When YAgSeS in Cm, No. 8 is calculated with WC (remark: doubtful: it includes the strain energy of another functional's geometry), the formation energy is -1.28 eV per atom.
We ran HSE06 on LuInS2 in R3m (remark: doubtful: it includes the strain energy of another functional's geometry) and found that its formation energy is -1.49 eV per atom.
When HfTiZnCu in P4mm, No. 99 is calculated with optB88-vdW (remark: doubtful: it includes the strain energy of another functional's geometry), the formation energy is -0.15 eV per atom.
We ran SevenNet-0 (machine-learned potential) on Ba2La2O2Se3 in C2/m and found that its formation energy is -2.52 eV per atom.
When HfMoCN in P-6, No. 174 is calculated with PBEsol, the formation energy is -0.58 eV per atom.
When AuCuGa2Se4 in I-42m, No. 121 is calculated with SOGGA, the formation energy is -0.32 eV per atom.
When BaLa in P-6m2 is calculated with PBEsol, the formation energy is 0.19 eV per atom.
We ran r2SCAN on Sr2AuO2Br in R-3m and found that its formation energy is -2.27 eV per atom.
When BaSr2W2O9 in R3m, No. 160 is calculated with SOGGA11 (remark: doubtful: it includes the strain energy of another functional's geometry), the formation energy is -2.27 eV per atom.
When Sc2RhNi in P4/mmm, No. 123 is calculated with r²SCAN-L, the formation energy is -0.74 eV per atom.
When Sc2PdAl6 in P-3m1, No. 164 is calculated with HSE06 (remark: doubtful: it includes the strain energy of another functional's geometry), the formation energy is -0.57 eV per atom.
When LiK2BiBr6 in R3, No. 146 is calculated with WC, the formation energy is -1.54 eV per atom.
When Ru2NiAl3 in P4/mmm, No. 123 is calculated with MS-PBEl, the formation energy is -0.74 eV per atom.
When Ag2Hf2NbPO10 in C2, No. 5 is calculated with BLYP, the formation energy is -2.52 eV per atom.
We ran HSE06 on Zr2Au4ZnAl in P-3m1 and found that its formation energy is -0.55 eV per atom.
We ran HSE06 on RhPt4Al5 in P4/m, No. 83 (remark: doubtful: it includes the strain energy of another functional's geometry) and found that its formation energy is -1.14 eV per atom.
We ran LDA on MgZn4HgO6 in C2, No. 5 and found that its formation energy is -1.50 eV per atom.
When Ga5AlAs4N2 in P3m1, No. 156 is calculated with PBEsol, the formation energy is -0.16 eV per atom.
We ran LAK on ScInN2 in I41/amd, No. 141 (remark: doubtful: it includes the strain energy of another functional's geometry) and found that its formation energy is -0.99 eV per atom.
We ran r2SCAN on TiPdCu2 in Pmmn and found that its formation energy is -0.32 eV per atom.
When PbSi5C4Ge2 in P3m1, No. 156 is calculated with r2SCAN, the formation energy is 0.42 eV per atom.
We ran SevenNet-0 (machine-learned potential) on BeZnGeSiAs4 in I-4, No. 82 and found that its formation energy is -0.19 eV per atom.
When Y2AgSn in P4/mmm, No. 123 is calculated with revTPSS (remark: doubtful: it includes the strain energy of another functional's geometry), the formation energy is -0.57 eV per atom.
We ran r2SCAN on Ni2Zn2Ge in P-3m1 and found that its formation energy is -0.22 eV per atom.